Calculated properties

## SbCl3 in Pnma
r²SCAN+rVV10 results
incompressibility: 11 GPa

## C6H10CoO6 in #15
r²SCAN+U+rVV10 results
incompressibility: 37 GPa

## Ni5RhCu2 in #71
r²SCAN results
incompressibility: 207 GPa

## Y2Pt in #62
r²SCAN results
incompressibility: 74 GPa

## HfRh2Al5 in #139
r²SCAN results
incompressibility: 137 GPa

## C2H9NO6P2 in #2
r²SCAN+rVV10 results
incompressibility: 27 GPa

## Mg6Pt5Au in Cmmm
r²SCAN results
incompressibility: 130 GPa

## V5Sb4 in #87
r²SCAN results
incompressibility: 63 GPa